Formula	Symmetry	System	Method	Remark	Enthalpy of solution from the pure element [eV]
Mo3S4	R-3	dilute Si solute	r2SCAN	it replaces S; with a chemical potential of -1.47 eV for the replaced atom	0.92
eta-Ta2N3	-	single manganese impurity atom	r2SCAN	it replaces Ta; with a chemical potential of -1.7 eV for the replaced atom	1.18
TiAl3	I4/mmm	dilute Zn solute	r2SCAN	it replaces Al; with a chemical potential of -0.34 eV for the replaced atom	-0.22
Cu1 Ge1 Ti1	Pnma	single iron impurity atom	r2SCAN	it replaces Cu; with a chemical potential of -0.05 eV for the replaced atom	-0.09
Ta1 W7	P4/mmm	single manganese impurity atom	r2SCAN	it replaces Ta; with a chemical potential of -0.45 eV for the replaced atom	0.82
ε1-Cu3Ge	Pmmn	dilute Ca solute	r2SCAN	it replaces Cu; with a chemical potential of 0.0 eV for the replaced atom	0.57
Ga4 Ir4 Sr3	I-43m	single bismuth impurity atom	r2SCAN	it replaces Ga; with a chemical potential of -1.1 eV for the replaced atom	-0.11
stannite-type Cu2ZnGeTe4	-	single phosphorus impurity atom	r2SCAN+rVV10	it replaces Te; with a chemical potential of -0.14 eV for the replaced atom	0.22
WC-type MoN	P-6m2	dilute Ti solute on Mo's site	r2SCAN	with a chemical potential of 0.0 eV for the replaced atom	-3.58
N2 Nb1 Ti1	P4/mmm	single molybdenum impurity atom	r2SCAN	it replaces Nb; with a chemical potential of -1.65 eV for the replaced atom	-0.04
Ag2 Ca1 Ge2	I4/mmm	single manganese impurity atom	r2SCAN	it replaces Ag; with a chemical potential of 0.0 eV for the replaced atom	-0.41
Ni1 Pt1 Si2	P2_1/m	single chromium impurity atom	r2SCAN	it replaces Ni; with a chemical potential of -0.9 eV for the replaced atom	-0.18
β-Mn-type Mo3Co2N	-	single copper impurity atom	r2SCAN	it replaces Co; with a chemical potential of 0.0 eV for the replaced atom	-0.03
pyrite-type SiP2	Pa-3	dilute Ru solute	r2SCAN	it replaces Si; with a chemical potential of -0.43 eV for the replaced atom	-1.90
C1 Mo2	P-31m	single indium impurity atom	r2SCAN	it replaces Mo; with a chemical potential of -0.02 eV for the replaced atom	2.30
CeRhAl	Pnma	dilute S solute	r2SCAN	it replaces Rh; with a chemical potential of -1.78 eV for the replaced atom	-2.84
Rh2 Si3 Y3	Cmcm	single strontium impurity atom	r2SCAN	it replaces Y; with a chemical potential of -0.7 eV for the replaced atom	0.67
L12 Cu3Au	Pm-3m	dilute Al solute	r2SCAN	it replaces Cu; with a chemical potential of -0.03 eV for the replaced atom	-0.75
Ge1 Pd1 Sc1	P-62m	single phosphorus impurity atom	r2SCAN	it replaces Ge; with a chemical potential of -1.11 eV for the replaced atom	-2.18
L12 Ni3Pt	-	single tungsten impurity atom	r2SCAN	it replaces Ni; with a chemical potential of -0.05 eV for the replaced atom	-0.22
chalcopyrite CuInSe2	-	single tungsten impurity atom	r2SCAN	it replaces In; with a chemical potential of -1.78 eV for the replaced atom	1.51
Hf5 Te4	I4/m	single zinc impurity atom	r2SCAN	it replaces Hf; with a chemical potential of -0.25 eV for the replaced atom	0.76
Nb1 P1 Ru1	Pnma	single zirconium impurity atom	r2SCAN	it replaces Nb; with a chemical potential of -1.52 eV for the replaced atom	-2.39
alpha-MoSi2	I4/mmm	dilute Se solute	r2SCAN	it replaces Si; with a chemical potential of -0.55 eV for the replaced atom	1.64
1T-VS2	-	single copper impurity atom	r2SCAN+rVV10	it replaces V; with a chemical potential of -3.08 eV for the replaced atom	0.66
Mn2 Ti1 V1	P4/mmm	single yttrium impurity atom	r2SCAN	it replaces Ti; with a chemical potential of -0.21 eV for the replaced atom	1.85
tetragonal Nb5Ge3	-	single phosphorus impurity atom	r2SCAN	it replaces Ge; with a chemical potential of -1.01 eV for the replaced atom	-1.80
MoTe2	P21/m	dilute Pt solute	r2SCAN+rVV10	it replaces Mo; with a chemical potential of -0.87 eV for the replaced atom	-0.31
L10 NiPt	P4/mmm	single copper impurity atom	r2SCAN	it replaces Ni; with a chemical potential of -0.16 eV for the replaced atom	-0.27
ZrCu2Zn	Fm-3m	dilute Al solute	r2SCAN	it replaces Zn; with a chemical potential of -0.35 eV for the replaced atom	-1.13
As1 La1 S1	Pnma	single aluminum impurity atom	r2SCAN	it replaces La; with a chemical potential of -4.53 eV for the replaced atom	0.65
Ge2 Rh2 Th1	I4/mmm	single gallium impurity atom	r2SCAN	it replaces Ge; with a chemical potential of -0.73 eV for the replaced atom	-0.73